At the LDA level, Ga$_{4}$O (space group P$\bar{4}$3m, No. 215) shows a cell volume per atom of 16 A^3/atom. According to PET-OMat-S (machine-learned potential), AgNaClBr (space group R3m, No. 160) (+1.5% biaxial strain in the (0001) plane) has a cell volume per atom of 25 A^3/atom. At the EAM (force field) level, MoW$_{4}$ (space group R$\bar{3}$m, No. 166) (+2% biaxial strain in the (0001) plane, other dimensions held) (remark: without LO-TO splitting) shows a highest optical phonon frequency at Γ of 240 cm⁻¹. According to rev-vdW-DF2, ScGe$_{2}$SbTe$_{5}$ (space group P3m1, No. 156) has a cell volume per atom of 29 A^3/atom. According to PBEsol, HfMoN2 (space group P-6m2) (+1.5% shear strain between [11-20] and [0001]) has a computed band gap E$_{g}$ of 0.0 eV. At the LDA level, Na$_{4}$BN$_{2}$Cl (space group P4/mmm, No. 123) (on the lattice of Ag4BN2Cl) shows a computed E$_{g}$^dir of 0.880 eV. At the LAK level, MoO$_{2}$ (space group Fm$\bar{3}$m, No. 225) (on the lattice of RhO2) shows a largest local spin magnetic moment μ$_{spin}$ of 1.852 μ_B. At the SevenNet-l3i5 (machine-learned potential) level, HfGeSi$_{4}$N$_{8}$ (space group Pm, No. 6) (-2.4% biaxial strain in the (001) plane) shows a ΔE vs. the undeformed cell of 13.57 meV per atom and a mean in-plane stress σ$_{∥}$ (positive = tensile) of -7.736 GPa. At the r²SCAN level, Sr2CaFeO4 (space group Pmmm) shows a mean density of states in a window of roughly ±0.2 eV centred on E$_{F}$ of 0.164 states/eV per atom, a spin polarization near the Fermi level of 35.67 % and a largest local spin magnetic moment μ$_{spin}$ of 3.463 μ_B. As measured, ZrN (Fm-3m) has a Debye temperature of 515 K (B1, calorimetric, computed per mole of metal atoms, not per mole of all atoms, low-temperature specific heat). At the MACE-MPA-0 (machine-learned potential) level, rock-salt ZrN (space group Fm-3m) shows a speed of sound (longitudinal, polycrystalline) of 7.667 km s⁻¹, a polycrystalline transverse sound velocity of 4.220 km s⁻¹ and a Debye temperature Θ$_{D}$ from the average sound velocity of 607.6 K. According to PBEsol, AlBN$_{2}$ (space group P3m1, No. 156) (at 1.5 GPa) has a computed band gap E$_{g}$ of 0.0 eV. According to PW91, GeTi3O8 (space group Pmmm) has a computed E$_{g}$^dir of 1.202 eV.